| Compound | Symmetry | Case | Theory | Remark | Surface energy [J/m²] |
|---|---|---|---|---|---|
| MgZnO2 | No. 59 | (100)-oriented surface, 4.5 Å film | SevenNet-0 (machine-learned potential) | - | 1.91 |
| RaCd2P2 | No. 164 | (11-20)-oriented surface, 4.4 Å film | DFT-r2SCAN | - | 0.58 |
| CdZn2SSe2 | I-4m2 | (100) surface, 8.0 Å film | PET-MAD-S 1.6+D3(BJ) (machine-learned potential) | - | 0.54 |
| ZrMnRh2 | Fm-3m | (110) surface, 8.9 Å film | DFT-r2SCAN | doubtful: it includes the strain energy of another functional's geometry | 1.88 |
| CaRh2GeP | No. 107 | (100)-oriented surface, 6.0 Å film | DFT-r2SCAN | - | 1.39 |
| GdLuO3 | No. 62 | (001)-oriented surface, 8.4 Å film | MACE-MPA-0 (machine-learned potential) | - | 1.36 |
| MgAu8Al2 | No. 12 | (110)-oriented surface, 7.7 Å film | HSEsol | doubtful: it includes the strain energy of another functional's geometry | 1.33 |
| WCoPt2 | No. 139 | (100)-oriented surface, 5.7 Å film | HSE03 | doubtful: it includes the strain energy of another functional's geometry | 2.30 |
| CsK2Au2 | Cmc21 | (100) surface, 5.1 Å film | DFT-HSE06 | doubtful: it includes the strain energy of another functional's geometry | 0.12 |
| MgAcReO6 | P312 | (11-20) surface, 10.5 Å film | DFT-HSE06 | doubtful: it includes the strain energy of another functional's geometry | 0.93 |
| lithium sulfide | No. 62 | (010)-oriented surface, 9.4 Å film | DFT-PBEsol | - | 0.63 |
| Ba3Ga2Ge2 | No. 71 | (010)-oriented surface, 7.5 Å film | WC | doubtful: it includes the strain energy of another functional's geometry | 0.99 |
| BaSrCl4 | No. 166 | (11-20)-oriented surface, 7.5 Å film | DFT-HSE06 | - | 0.28 |
| SrHOI | Pnma | (010) surface, 6.3 Å film | PBEsol+D3(BJ) | doubtful: it includes the strain energy of another functional's geometry | 0.76 |
| BaTiS4 | C2/c | (110) surface, 12.7 Å film | HSE12 | doubtful: it includes the strain energy of another functional's geometry | 0.26 |
| InAl3PAs3 | No. 160 | (11-20)-oriented surface, 8.1 Å film | DFT-PBEsol | - | 0.76 |
| HgZn2S2Se | No. 156 | (11-20)-oriented surface, 6.0 Å film | SCAN+rVV10 | doubtful: it includes the strain energy of another functional's geometry | 0.48 |
| Pb2SSe | No. 129 | (101)-oriented surface, 12.3 Å film | DFT-HSE06 | - | 0.30 |
| Pd4Te | P-421c | (101) surface, 7.9 Å film | LDA (VWN) | doubtful: it includes the strain energy of another functional's geometry | 1.34 |
| SrLaAsS | R3m | (11-20) surface, 4.3 Å film | SCAN+rVV10 | doubtful: it includes the strain energy of another functional's geometry | 0.92 |
| copper aluminum diselenide | No. 160 | (11-20)-oriented surface, 7.9 Å film | DFT-PBEsol | - | 0.29 |
| Ir4Co | No. 166 | (0001)-oriented surface, 10.8 Å film | DFT-r2SCAN | - | 2.59 |
| WPt5Zn4 | No. 123 | (110)-oriented surface, 7.9 Å film | PET-OMat-S (machine-learned potential) | - | 1.70 |
| Co4Ni | No. 12 | (001)-oriented surface, 10.5 Å film | PBEsol+SOC | - | 3.10 |